DFT results

- uncovered GaN (10-10) crystal face, etch step CF3I(g) → CF3 (on 1 Ga) + I (on 1 Ga), where the CF3 is held only through its F, with no bond from its C to the surface (CF3I breaking its C-I bond), 0.99 nm² cell: HSE06-D3(BJ)//r2SCAN+rVV10 (remark: not checked against measurements) activation energy E_a with respect to the adsorbed reactant state 1.33 eV, transition state energy E_TS referenced to the free reactants 0.25 eV, overall energy barrier (largest rise from any state to a later one) 1.33 eV
- θ-alumina in C2/m, vacant O site neighboring a N dopant on an O site, charge 0, spin 1/2, on the O site with 3 Al at a mean 1.83 Å and the O site with 4 Al at a mean 1.93 Å, about Cs symmetry, nucleus: Al with 4 O at 1.87 to 1.95 Å and 1 N at 1.89 Å, 3.43 Å from the atom with the most spin, mean of 2 alike: r2SCAN on HSE06 geometries (remark: this charge is never the stable one; the isotropic part lacks core polarization) isotropic hyperfine parameter a for ²⁷Al 7.13 MHz, ²⁷Al dipolar hyperfine coupling b (A_∥ = a_iso + 2b) 3.72 MHz
- ligand redistribution Sn(CH3)4(g) + Zn(C2H5)2(g) → Sn(C2H5)(CH3)3(g) + Zn(C2H5)(CH3)(g): transition-state theory with Eckart tunneling on ωB97M-V//ωB97X-D3(BJ) (remark: not checked against measurements) log10 rate constant (cm3 molecule-1 s-1, 100 °C, high-P limit) -34.2, log10 rate constant (cm3 molecule-1 s-1, 200 °C, high-P limit) -30.2, log10 rate constant (cm3 molecule-1 s-1, 300 °C, high-P limit) -27.6, log10 rate constant (cm3 molecule-1 s-1, 400 °C, high-P limit) -25.7
- ruthenium grain boundary diffusion in fcc rhodium at the Σ9 (221)[1-10] symmetric tilt GB: PBEsol (remark: the same calculation in r2SCAN missed its lab check) E_m of the Ru–vacancy complex on Rh sites, ∥ [1-10] 1.01 eV, E_m of the Ru–vacancy complex on Rh sites, ∥ [11-4] 1.01 eV, Ru interstitial(cy) migration barrier along [1-10] 1.04 eV, Ru interstitial(cy) migration barrier along [11-4] 1.42 eV